When RhTeI in F-43m, cubic is calculated with HSE06, the computed Eg is 1.42 eV.